Computed values

We ran HSE06 on B3PAsSb (P3m1) (-0.8% uniaxial strain along [0001]) and found that its calculated minimum direct energy gap is 2.235 eV.
When hexagonal-diamond Ge (P63/mmc) (-2% uniaxial strain along [1-100]) is calculated with M06, the calculated VBM–CBM gap is 0.83 eV.